Calculated properties

Crystal; Symmetry; Functional; Remark; net magnetization [Bohr magnetons per atom]
C14 Laves phase YbMg2; -; DFT (r2SCAN); -; 0.00
Li3MoO4; P-1; DFT (r2SCAN); -; 0.00
Zr2Te3Br; R3m; rev-vdW-DF2; the magnetic order is undecided; 0.11
α-BaZn2P2; -; r2SCAN+rVV10; -; 0.00
TaReO6; R3; DFT (PBEsol); -; 0.00
Na3LuSi2O7; P63/m; DFT (r2SCAN); -; 0.00
NaInS2; Pmc21; DFT (r2SCAN); -; 0.00
LiNiH3; Pm-3m; DFT (r2SCAN); -; 0.00
HfOsP; P-62m; DFT (r2SCAN); -; 0.00
NaNiGe; P4/nmm; DFT (r2SCAN); -; 0.00
NaLaGeI6; P312; r2SCAN+rVV10; -; 0.00
LuYAu2; Fm-3m; DFT (PBEsol); -; 0.00
Hf3Al2; P42/mnm; DFT (r2SCAN); -; 0.00
YMgCd2; Fm-3m; DFT (PBEsol); -; 0.00
Si2SeS3; P2221; vdW-DF-cx; -; 0.00
CsBa2HfS4Cl; I4/mcm; r2SCAN+rVV10; -; 0.00